Calculated properties

Compound, System, Theory, Remark, "min. d(C–Ir), adsorbate C to surface Ir [Å]"
CH2 adsorbed on bare Ir(111), "coverage 0.98 per nm², intact", rev-vdW-DF2, "at best metastable, as a reacted form is lower in r2SCAN+rVV10", 2.07